Calculated properties

r2SCAN+rVV10 predicts that the etch step (*Ge)GeCl3 → *GeCl + GeCl2(g) (GeCl2 leaving) on Ge(111) with a monolayer of H (one on each outermost Ge atom) (lateral cell size: 1.25 nm²) has a change in the cell's outward dipole (after the step, with any gaseous product gone, from the surface before the step) of 0.24 e Å.